rev-vdW-DF2 gives HCOO adsorbed on Ru(0001) precovered with 0.6 cymene per nm² (1.59 nm² cell, cymene: p-cymene) (remark: this method missed its lab check on clean surfaces; the clean surface's cell may differ in width) a ΔE_ads relative to the clean surface (positive = weaker adsorption) of -0.02 eV.